Simulation summary

optB86b-vdW on r²SCAN geometries run on VN (P-6m2, #187), Cr solute, chemical-potential range limited by precipitation of the pure elements or by vacancies forming spontaneously, without other compounds as competing phases (remark: the same calculation in r2SCAN missed its lab check) finished: equilibrium activation energy for diffusion by the V vacancy mechanism, relative to its most stable site (V-rich limit) = 7.43 eV, equilibrium activation energy Q for diffusion via V vacancies in the N-rich limit, measured from its lowest-energy site = 4.70 eV